Computed values

r2SCAN meta-GGA predicts that Mg2 Ni8 Np1 Y1 in R3m, #160 has a crystallographic density D_x of 8.35 g cm⁻³, a ΔE vs. competing phases of -18 meV atom⁻¹, an atomisation energy per atom of 4.40 eV per atom and a total DOS at the Fermi energy of 0.65 per eV per atom.
r2SCAN meta-GGA predicts that N1 S3 Tb3 in Pnma, #62 has an average volume per atom of 21.2 Å³/atom.
r2SCAN meta-GGA gives In2 Rh1 Yb1 in Cmcm, #63 a formation energy of -0.67 eV per atom.
DFT (PBE) predicts that Al1 Ge1 La1(110) in I4_1md, #109 has a workfunction of 3.52 eV.
PET-MAD (on structures that it relaxed, not DFT) predicts that Ba4 Sb3 Si1 Zn2(100) in Cm, #8 has a dissociative adsorption barrier of gas-phase NH3 (MLIP, on MLIP-relaxed structures) of 0.45 eV and a NH3 dissociation barrier from the adsorbed state, with energies and relaxed structures from a machine-learned interatomic potential of 1.00 eV.
DFT (PBEsol) gives K2MoO4 in Fddd a magnetization M of 0.00 Bohr magnetons per atom.
r2SCAN meta-GGA predicts that chalcopyrite ZnSiAs2 in I-42d, #122 has an average volume per atom of 21.5 Å³/atom.
VASP (PBEsol with hybrid band edges) gives zinc-doped GaSb with a dopant concentration of 10^20.03 cm⁻³, annealed at 400 °C after growth at 675 °C, an anion share of 0.85 and a hydrogen partial pressure of 10^−3 bar (remark: in holes, at the solubility limit) a log₁₀ of the upper limit on doping in cm⁻³ of 20.42.
r2SCAN meta-GGA predicts that La3Mg3Ni2Al in P-62m has a crystallographic density D_x of 4.99 g cm⁻³, a ΔE vs. competing phases of 87 meV atom⁻¹, an atomisation energy per atom of 3.53 eV per atom and a total DOS at the Fermi energy of 0.57 per eV per atom.
r2SCAN meta-GGA gives Bi2 O9 Te3 in P6_3/m, #176 a crystallographic density D_x of 5.77 g cm⁻³, a ΔE vs. competing phases of 94 meV atom⁻¹ and an atomisation energy per atom of 3.74 eV per atom.
r2SCAN meta-GGA gives α-BaCu2S2 a magnetization M of 0.00 Bohr magnetons per atom.
r2SCAN+rVV10 predicts that Ba2 Cl1 P1 in Fd-3m, #227 has a crystallographic density D_x of 4.06 g cm⁻³, a ΔE vs. competing phases of -34 meV atom⁻¹ and an atomisation energy per atom of 4.32 eV per atom. Measurements on Ba2 Cl1 P1 (anti-α-NaFeO2 type, R-3m) find a density of 4.01 g/cm³.
HSE06 hybrid DFT gives F2 S2 Zn3 in P4_2/nmc, #137 a calculated minimum direct energy gap of 3.45 eV.
VASP (PBEsol with hybrid band edges) gives boron-doped 4H-SiC with a doping concentration of 10^18 cm⁻³, grown at 1600 °C and anion share 1 (remark: in holes, at the solubility limit) a log₁₀ of the upper limit on doping in cm⁻³ of 16.23.
r2SCAN meta-GGA predicts that Ag3InF6 in P21/c has an average volume per atom of 14.8 Å³/atom.
Our DFT code (r2SCAN) predicts that MoS2–WS2 alloy (10% WS2) doped with Ta to 10^20.2 cm⁻³, grown at 1100 °C, anion share 0.75 and a hydrogen partial pressure of 10^−2 bar, with a post-growth anneal at 500 °C (remark: hydrogen from H2 or its compound with the anion, whichever gives it the lower chemical potential; in holes, at the solubility limit) has a log₁₀ of the upper limit on doping in cm⁻³ of 20.86.
r2SCAN+rVV10 predicts that As1 Au1 Th1 in Pnma, #62 has a magnetization M of 0.00 Bohr magnetons per atom.
r2SCAN meta-GGA predicts that La1 Pt2 Sn2(101) in P4/nmm, #129 has a workfunction of 3.39 eV.
HSE06 hybrid DFT predicts that Ge1 Hg2 O4 in Fddd, #70 has a calculated minimum direct energy gap of 2.46 eV.
r2SCAN+rVV10 predicts that ordered AgI0.5Br0.5 in R-3m, #166 has an average volume per atom of 25.8 Å³/atom.
RPBE predicts that Cu1 In2 Mg2(001) in I4/mmm, #139 has a RPBE adsorption energy of H of 0.71 eV.
r2SCAN meta-GGA predicts that Ge1 Pb1 Rh2 in Pmmn, #59 has a calculated electronic band gap of 0.00 eV.
HSE06 trap levels in a multiphonon trap-assisted tunnelling and Tsu-Esaki device model gives threefold N beside Nb in HfO2, 2 nm on 1.6 nm of SiO2 a log₁₀ of the gate dielectric leakage in A/cm² of -3.82.
r2SCAN+rVV10 predicts that CuSbI in R-3m has a calculated minimum direct energy gap of 1.49 eV.